Simulation summary

Compound  Space group  Theory  Remark  Energy of mixing from ZrSnS4 and HfSnS4 in the Imma structure [meV/atom]
Sn₄ZrHf₃S₁₆  P2/m, #10  rSCAN  doubtful: it includes the strain energy of another functional's geometry  0.097